In-Ga-O in the amorphous phase (In:Ga at. ratio 1:1), O atom (bonded to 2 In and 1 Ga; 3.95 Å from the defect) at an O vacancy holding one H (charge -1; as H on metal; the missing O was bonded to 2 In and 2 Ga; nearest metals Ga at 1.9 Å, In at 2.1 Å, In at 2.2 Å, Ga at 2.3 Å and Ga at 3.6 Å) by r²SCAN (remark: not checked against measurements; a learned potential made the glass; metals trap two of the electrons, and in HSE06 such forms are almost never as stable as charge +1; without the cell's charged background, about 0.2 eV higher per unit of positive charge; with the core hole its sign may differ) => initial-state oxygen 1s core-electron binding energy minus its mean value in the film without defects -0.63 eV, O 1s binding energy shift in the initial-state approximation, relative to the same atom without the defect 0.11 eV
amorphous indium gallium zinc oxide with an atomic ratio of In:Ga:Zn = 3:2:1, O atom (bonded to 3 In and 1 Ga; 2.74 Å from the defect) at an O vacancy (charge 0; the missing O was bonded to 2 In and 1 Ga; nearest metals In at 1.7 Å, In at 1.9 Å, Ga at 2.6 Å, Ga at 3.1 Å and Ga at 3.4 Å) by r²SCAN (remark: not checked against measurements; a learned potential made the glass; with the core hole its sign may differ) => initial-state oxygen 1s core-electron binding energy minus its mean value in the film without defects 0.23 eV, O 1s binding energy shift in the initial-state approximation, relative to the same atom without the defect 0.09 eV
amorphous indium gallium zinc oxide with an atomic ratio of In:Ga:Zn = 1:2:1, O atom (neighbours Ga at 1.83 Å (which has 4 O), In at 2.10 Å (5 O), In at 2.16 Å (5 O)), quenched, defect-free, sample ID 7 by r²SCAN (remark: not checked against measurements; a learned potential made the glass) => initial-state oxygen 1s core-electron binding energy minus its mean value in the film without defects -0.14 eV
In-Ga-O in the amorphous phase (In:Ga at. ratio 2:1), O atom (bonded to 2 In and 1 Ga; 3.71 Å from the defect) at interstitial H (charge -1; as a hydroxyl; nearest metals Ga at 2.4 Å, In at 2.5 Å, In at 2.7 Å, In at 2.7 Å and In at 2.8 Å) by r²SCAN (remark: not checked against measurements; a learned potential made the glass; metals trap two of the electrons, and in HSE06 such forms are almost never as stable as charge +1; without the cell's charged background, about 0.2 eV higher per unit of positive charge; with the core hole its sign may differ) => initial-state oxygen 1s core-electron binding energy minus its mean value in the film without defects -0.25 eV, O 1s binding energy shift in the initial-state approximation, relative to the same atom without the defect 0.05 eV